Computed values

## gas-phase reaction SnEtCl3 → SnCl3 + Et
a collision-limit estimate on ωB97M(2)//PBE0-D3(BJ) results
remark: not checked against measurements
maximum possible log10 k∞ at 200 °C, k∞ in s⁻¹: -11.4
maximum possible log10 k∞ at 300 °C, k∞ in s⁻¹: -6.0
maximum possible log10 k∞ at 400 °C, k∞ in s⁻¹: -2.2

## gas-phase reaction [Ga(NEt2)]2 → 2 Ga(NEt2)
a collision-limit estimate on ωB97M-V//PBE0-D3(BJ) results
remark: not checked against measurements
maximum possible log10 k∞ at 200 °C, k∞ in s⁻¹: 10.3
maximum possible log10 k∞ at 300 °C, k∞ in s⁻¹: 11.8
maximum possible log10 k∞ at 400 °C, k∞ in s⁻¹: 12.9

## gas-phase reaction Ru(dmap)3 → Ru(dmap)2 + dmap, dmap: 1-dimethylamino-2-propoxo
a collision-limit estimate on PBE0-D3(BJ) results
remark: not checked against measurements; a ground state's spin is unsure
maximum possible log10 k∞ at 200 °C, k∞ in s⁻¹: -3.8
maximum possible log10 k∞ at 300 °C, k∞ in s⁻¹: 0.8
maximum possible log10 k∞ at 400 °C, k∞ in s⁻¹: 4.0

## gas-phase reaction Co(mmp)3 → Co(mmp)2 + mmp, mmp: 1-methoxy-2-methyl-2-propoxo
a collision-limit estimate on r2SCAN-D4//PBE0-D3(BJ) results
remark: not checked against measurements; a ground state's spin is unsure
maximum possible log10 k∞ at 200 °C, k∞ in s⁻¹: -3.2
maximum possible log10 k∞ at 300 °C, k∞ in s⁻¹: 1.1
maximum possible log10 k∞ at 400 °C, k∞ in s⁻¹: 4.0

## gas-phase reaction Mo(Me-amd)3 → Mo(Me-amd)2 + Me-amd, Me-amd: N,N'-dimethylacetamidinato
a collision-limit estimate on PBE0-D3(BJ) results
remark: not checked against measurements
maximum possible log10 k∞ at 200 °C, k∞ in s⁻¹: -16.6
maximum possible log10 k∞ at 300 °C, k∞ in s⁻¹: -10.2
maximum possible log10 k∞ at 400 °C, k∞ in s⁻¹: -5.7

## gas-phase reaction MoO2(OMe)2 → MoO2(OMe) + OMe
a collision-limit estimate on CCSD(T)//PBE0-D3(BJ) results
remark: not checked against measurements
maximum possible log10 k∞ at 200 °C, k∞ in s⁻¹: -25.2
maximum possible log10 k∞ at 300 °C, k∞ in s⁻¹: -17.4
maximum possible log10 k∞ at 400 °C, k∞ in s⁻¹: -11.9

## gas-phase reaction ReCp(CO)2(OH2) → ReCp(CO)2 + H2O
a collision-limit estimate on PBE0-D3(BJ) results
remark: not checked against measurements
maximum possible log10 k∞ at 200 °C, k∞ in s⁻¹: 6.7
maximum possible log10 k∞ at 300 °C, k∞ in s⁻¹: 8.5
maximum possible log10 k∞ at 400 °C, k∞ in s⁻¹: 9.8

## the gas-phase reaction Te(tBu)Cl → TeCl + tBu
a collision-limit estimate on CCSD(T)//PBE0-D3(BJ) results
remark: not checked against measurements; spin-orbit coupling is treated only roughly
maximum possible log10 k∞ at 200 °C, k∞ in s⁻¹: -4.5
maximum possible log10 k∞ at 300 °C, k∞ in s⁻¹: -0.4
maximum possible log10 k∞ at 400 °C, k∞ in s⁻¹: 2.4

## gas-phase reaction AlH2(OiPr) → AlH2 + OiPr
a collision-limit estimate on ωB97M(2)//PBE0-D3(BJ) results
remark: not checked against measurements
maximum possible log10 k∞ at 200 °C, k∞ in s⁻¹: -35.9
maximum possible log10 k∞ at 300 °C, k∞ in s⁻¹: -26.4
maximum possible log10 k∞ at 400 °C, k∞ in s⁻¹: -19.7

## gas-phase reaction BMe2(SiMe3) → BMe2 + SiMe3
a collision-limit estimate on ωB97M(2)//PBE0-D3(BJ) results
remark: not checked against measurements
maximum possible log10 k∞ at 200 °C, k∞ in s⁻¹: -20.4
maximum possible log10 k∞ at 300 °C, k∞ in s⁻¹: -13.6
maximum possible log10 k∞ at 400 °C, k∞ in s⁻¹: -8.8

## gas-phase reaction TaF4(SH) → TaF4 + SH
a collision-limit estimate on PBE0-D3(BJ) results
remark: not checked against measurements
maximum possible log10 k∞ at 200 °C, k∞ in s⁻¹: -18.2
maximum possible log10 k∞ at 300 °C, k∞ in s⁻¹: -11.9
maximum possible log10 k∞ at 400 °C, k∞ in s⁻¹: -7.5

## the gas-phase reaction B(NH2)(NMe2)2 → B(NMe2)2 + NH2
a collision-limit estimate on ωB97M(2)//PBE0-D3(BJ) results
remark: not checked against measurements
maximum possible log10 k∞ at 200 °C, k∞ in s⁻¹: -38.2
maximum possible log10 k∞ at 300 °C, k∞ in s⁻¹: -28.3
maximum possible log10 k∞ at 400 °C, k∞ in s⁻¹: -21.3